the reaction Al(C2H5)3* → Al(C2H5)2* + C2H5* on Al-terminated RuAl(100) precovered with 2.5 Me-amd per nm², 1.61 nm² cell, Me-amd: N,N'-dimethylacetamidinate | RPBE//rev-vdW-DF2 (remark: the layer rearranges into a higher form than its reference, and a lower one may exist; the reactant is unbound in this method, so this means little) | intrinsic activation energy of the surface step, from the adsorbed reactant 0.93 eV
polar orthorhombic (Pca21) ZrO2 with Ga on 6.25% of the cation sites and compensating vacancies on 1.56% of the O sites, clamped to the polar phase's (111) plane at +2% biaxial strain, in its own lowest orientation, one quasi-random Zr30Ga2O63 cell | HSE06 on r2SCAN+rVV10 geometries (remark: not checked against measurements) | total energy difference with respect to the Pca2_1 ferroelectric film 0.0 meV per formula unit
CH3CH(CH3)NH2(ads) → CH3CH(CH3)NH(ads) + H(ads) on Al-terminated NiAl(100) | harmonic transition-state theory on RPBE//rev-vdW-DF2 | log10(k_1/s⁻¹), forward step, T = 200 °C 5.6 | log10(k_1/s⁻¹), forward step, T = 300 °C 6.9 | log10(k_1/s⁻¹), forward step, T = 400 °C 7.9 | log10 of the reverse rate constant in s⁻¹ at 300 °C, per site at unit coverages -1.2 | log10 of the reactive sticking coefficient at 300 °C -3.5
elementary step CH3CHCH2* → CH2CHCH2* + H* on δ-phase Ni2Si(100) in the b < a < c axis setting (Ni termination) with Si pre-adsorbed at 13.4 per nm², lateral cell area: 1.05 nm² | r2SCAN+rVV10//rev-vdW-DF2 (remark: the same calculation in rev-vdW-DF2 missed its lab check on clean surfaces' barriers; the barrier may be too high, as the path starts above the reactants' lowest state; the surface itself rearranges) | E_TS relative to the gas-phase reactant -0.64 eV | ΔE_TS relative to the clean surface (gas-phase reference for both) 0.27 eV
amorphous In-Ga oxide (In:Ga = 2:1), O atom (bonded to 4 In; to 3 In without the defect; 1.92 Å from the defect) at an O vacancy (charge +2; the missing O was bonded to 4 In; nearest metals In at 2.3 Å, In at 2.4 Å, In at 2.5 Å, In at 2.8 Å and In at 3.0 Å) | LAK on r2SCAN geometries (remark: such values missed their lab check; a learned potential made the glass) | NQCC C_Q for ¹⁷O -3.21 MHz
Ru(0001) surface, no adsorbates or surface termination groups, reaction Ru(EtCp)2 → Ru(EtCp)* + EtCp* (dissociative adsorption), lateral cell area of 1.01 nm² | transition-state theory on r2SCAN+rVV10 (remark: this method missed its lab check on barriers; a higher saddle may lie on the way; crowded by its periodic images; the saddle covers only a later part of the step) | decadic logarithm of the kinetic constant in 1/s for an intermediate crossing the barrier at 100 °C 7.3 | decadic logarithm of the kinetic constant in 1/s for an intermediate crossing the barrier at 200 °C 8.6 | decadic logarithm of the kinetic constant in 1/s for an intermediate crossing the barrier at 300 °C 9.4 | decadic logarithm of the kinetic constant in 1/s for an intermediate crossing the barrier at 400 °C 10.0
interstitial Ga atom in a-SiO2 with an OH:Si ratio of 1:6, charge: +1, configurational average over supercells | PBEsol on r2SCAN geometries (remark: not checked against measurements; the glass is a bond-switching model; a lower path may be missing) | migration barrier over 10 Å from the lowest-energy site 0.92 eV
MgZnO2:Ce (space group Pmc2₁) with Ce substituting 6.25% of Mg, [Ce_Mg] = 1.3×10²¹ cm⁻³, ordered alloy, neutral dopants in a periodic supercell, undoped r2SCAN lattice parameters, without SOC | r2SCAN meta-GGA (remark: not checked against measurements; dopant states pin the Fermi level, so the carrier count is an estimate) | mean energy of the minority-spin Ce f level in the conduction band (above the valence band edge) 5.42 eV | bottom of the minority-spin Ce f level in the conduction band (above the valence band edge) 4.62 eV | top of the minority-spin Ce f level in the conduction band (above the valence band edge) 6.96 eV | filling of the minority-spin Ce f level in the conduction band 0.0 % | share on Ce of the minority-spin Ce f level in the conduction band 78 %
amorphous phase of In-Ga-Zn-O with 5:1:6 cation stoichiometry, In atom (bonded to 6 O; to 5 O without the defect; 3.72 Å from the defect) at an O vacancy (charge +2; the missing O was bonded to 3 In and 1 Ga; nearest metals In at 2.4 Å, In at 2.5 Å, Ga at 2.6 Å, In at 2.8 Å and Zn at 3.4 Å) | HSE06 on r2SCAN geometries (remark: such values missed their lab check, which had only other elements; a learned potential made the glass) | ¹¹⁵In quadrupolar coupling constant C_Q 271 MHz
rutile TiO2 (P42/mnm), Hg on Ti's site, net spin 1 μB at charge -1 and 0 μB at charge -2 | HISS (remark: one charge is never the lowest (negative U); depends on the cell's size; the host also self-traps holes; such barriers missed their lab check, and real ones can be far lower) | Marcus hole-capture barrier, q = -2 0.00 eV
hexagonal BN, Al–Si complex (Al_B–Si_B), at the measured lattice, charge 0, spin 1/2, about C1 symmetry, nucleus: B with 3 N at 1.43 to 1.46 Å, 2.62 Å from the atom with the most spin | r2SCAN on HSE06 geometries (remark: in a test radical the isotropic part was over 25% off the all-electron value) | ¹¹B Fermi contact term A_iso -1.54 MHz | ¹¹B anisotropic hyperfine constant b (A∥ = a + 2b) 0.61 MHz
Al on Ga's site with added H near the interface of amorphous Al2O3 on β-Ga2O3(-201), β-Ga2O3, 7.0 Å from interface 1 | r2SCAN meta-GGA (remark: one site in one model; shallow levels aren't counted; its depth differs with its charge) | stable charge across the gap of β-Ga2O3 1 e